Simulation summary

r2SCAN predicts that orthorhombic intermetallic IrNi6Cu2Ag3 (space group Immm) has a magnetic moment of 0.34 μB per atom. PBEsol gives Co2Rh3PtNi2 (space group Cm) a magnetic moment of 0.80 μB per atom. PBEsol gives tetragonal intermetallic UCuBi2 (space group P4/nmm) (remark: not the ground state) a magnetic moment of 0.60 μB per atom. HSE06 gives the (001) surface of tetragonal intermetallic Ru2CoAl2 (space group I4/mmm) (thickness t = 7.0 Å) a magnetic moment of 0.62 μB per atom. HSE06 predicts that the (101) surface of tetragonal intermetallic Co5Ga4Al (space group P4/mmm) (thickness t = 8.3 Å) has a magnetic moment of 0.59 μB per atom. PBEsol predicts that the (10-10) surface of hexagonal intermetallic VAl5 (space group P6_322) (thickness t = 8.4 Å) has a magnetic moment of 0.21 μB per atom. HSEsol gives the (10-10) surface of CdCo2F6 (space group P-31m) (13.4 Å film) a magnetic moment of 0.67 μB per atom. PBEsol predicts that orthorhombic intermetallic Mn2Sn3Pb (space group Fmm2) has a magnetic moment of 0.74 μB per atom. r2SCAN gives a thin (001)-oriented layer of lanthanum cobalt germanide (LaCoGe2) (≈8 Å thick, Co → Fe substitution at the outermost Co sites) (remark: doubtful) a magnetic moment of 0.25 μB per atom. PBEsol+SOC predicts that hexagonal cobalt(II) oxide (CoO) (space group P6_3mc) (remark: not the ground state) has a magnetic moment of 0.56 μB per atom. PBEsol predicts that the (001) surface of monoclinic sodium ruthenium lead oxide (NaRuPb2O6) (space group P2_1/c) (thickness t = 4.0 Å) has a magnetic moment of 0.10 μB per atom. optB88-vdW predicts that the (110) surface of cubic potassium rhenium hydride (K3ReH6) (space group Fm-3m) (thickness t = 9.0 Å) has a magnetic moment of 0.07 μB per atom.